Q: What does SevenNet-l3i5 (machine-learned potential) give for NbVO4 (space group F222) (remark: doubtful: the cell and its end members may not have kept one structure)?
A: The alloy formation enthalpy from the I41/amd parent compounds NbO2 and VO2 is -157.5 meV/atom.